Simulation summary

Task: estimate the rev-vdW-DF2//r²SCAN+rVV10 result for iPrOH adsorbed on hydroxylated monoclinic HfO2(001), with 7.6 bridging OH per nm² (molecular adsorption, coverage 0.95 nm⁻²) (remark: not checked against measurements).
Answer: adsorption energy (negative if bound) -1.10 eV

Q: What does DFT (r2SCAN) give for Co substituting for Ti at the (113) twin boundary in C54 TiSi2 (substituting on the most compressed Ti site, one solute atom per 0.72 nm², with a the shortest axis and c the longest) (remark: not checked against measurements)?
A: The segregation energy from a substitutional site in bulk TiSi2 (negative if bound) is -0.05 eV.

Q: What does transition-state theory on r²SCAN+rVV10 give for the reaction F* + H* → HF (ligand's removal by adsorbed hydrogen; following HF → F* + H*) on bare Ta(110) surface (cell cross-section 1.23 nm² parallel to the surface) (remark: not checked against measurements; the products lie above the transition state)?
A: The log10 of the rate constant of crossing the barrier in s⁻¹ (100 °C) is -25.0, the log10 of the rate constant of crossing the barrier in s⁻¹ (200 °C) is -16.6, the log10 of the rate constant of crossing the barrier in s⁻¹ (300 °C) is -11.2 and the log10 of the rate constant of crossing the barrier in s⁻¹ (400 °C) is -7.4.

Task: estimate the rev-vdW-DF2 result for NH3 adsorbed on Mo(321) precovered with 2.4 (Cp) per nm² (1.67 nm² cell) (remark: this method missed its lab check on clean surfaces; the layer has a lower arrangement that the search missed; the clean surface's cell may differ in width).
Answer: change in adsorption energy from the clean surface (positive if weaker) 0.50 eV

Q: What does HSE06 on r²SCAN+rVV10 geometries give for polar Pca2₁ orthorhombic Hf$_{0.5}$Zr$_{0.5}$O$_{2}$ (+3% biaxially strained (011) film, disorder represented by a single Hf$_{16}$Zr$_{16}$O$_{64}$ SQS, concerted polarization flip via Pbcm as the oxygens pass between cations from one side of their plane to the other) (remark: not checked against measurements)?
A: The switching barrier is 182.1 meV per formula unit.

Task: estimate the RPBE result for an ordered alloy with Ag on 1 of 16 W sites in W (Im-3m) (neutral W15Ag cell of symmetry Pm-3m).
Answer: mean lattice constant a (of the host's cell) 3.202 Å

Task: estimate the r²SCAN + T-matrix and Boltzmann transport result for Ag$_\text{Zn}$ in GaInZnO$_{4}$ (R3m, rhombohedral) (ordered approximant, net defect charge +1 e, 1×10²⁶ defects/m³, e-ph scattering omitted) (remark: this method missed its lab check on dopants that give free carriers; the defect's scattering is probably a little low; the real, disordered material conducts heat much less well).
Answer: mean phonon-defect scattering rate (0.5 THz) 0.047 ns⁻¹, mean phonon-defect scattering rate (1 THz) 0.92 ns⁻¹, mean phonon-defect scattering rate (1.5 THz) 8.6 ns⁻¹, mean phonon-defect scattering rate (2 THz) 120 ns⁻¹, mean phonon-defect scattering rate (3 THz) 63 ns⁻¹ and mean phonon-defect scattering rate (4 THz) 54 ns⁻¹

Task: estimate the DD-RSH-CAM result for Cl$_\text{Se}$ in ordered ZnSe$_{0.25}$S$_{0.75}$ (P$\bar{4}$3m, cubic) (chemically ordered alloy) (remark: a charge may not be stable; this method missed its lab check).
Answer: lowest stable charge -1 e

Q: What does DFT (r2SCAN) give for Zr$_\text{Ga}$ in GaAs (zero net charge, N↑ − N↓ = 1)?
A: The on-site force constant of Zr (softest direction) is 12.1 eV/Å², the on-site force constant of Zr (intermediate direction) is 12.1 eV/Å² and the on-site force constant of Zr (stiffest direction) is 12.8 eV/Å².

Q: What does r²SCAN+rVV10 on rescaled r²SCAN geometries give for Br trapped at a vacancy of Sc in Al3Sc (Pm-3m) (Br next to 12 Al, including the vacancy's formation, Br taken from Br2 gas, removed Sc referred to the pure element) (remark: not checked against measurements)?
A: The solution energy (without zero-point energy) is 4.17 eV and the solution energy (with zero-point energy from r2SCAN) is 4.18 eV.

Q: What does hybrid DFT (HSE06) give for a vanadium dopant on a Ti site in rhombohedral TiBaO$_{3}$ (R3m, rhombohedral) (each chemical potential set to the energy per atom of the pure element) (remark: a hybrid suits this metal reservoir poorly; not checked against measurements)?
A: The formation energy with Fermi level at valence band top (charge -3) is 11.46 eV.

Task: estimate the r²SCAN on HSE06 geometries result for Rh$_\text{i}$ in Si (charge +1, spin 1, about Td symmetry, nucleus: Si with 4 Si at 2.36 to 2.40 Å and 1 Rh at 2.75 Å, 2.75 Å from the atom with the most spin, mean of 6 alike).
Answer: net spin on the atom (in its Voronoi cell) 0.023 electrons